BeZnS2 [Pmn21], (110) face, d_slab = 9.7 Å by TASK → electron affinity 2.53 eV
Pb3CdSeTe3 [Cm], (010) surface, 11.0 Å film by BEEF-vdW → electron affinity 4.16 eV
K2NaI3 [Immm], (100) surface, 4.8 Å film by r2SCAN → electron affinity 1.51 eV
tellurium(VI) oxide [C2/m], 2D form, 3L by HSE06+D3 → electron affinity 6.20 eV
Pb5Se4Te [Immm], (010) face, d_slab = 9.3 Å by BEEF-vdW → electron affinity 3.92 eV
HgHI [P1], sheet, 1 layer by rev-vdW-DF2 → electron affinity 4.65 eV
Sr4Bi2O [I4mm], (100) surface, 9.9 Å film by LDA → electron affinity 1.96 eV
CuAsO2 [P-1], 2D form, 3L by sX-LDA → electron affinity 3.17 eV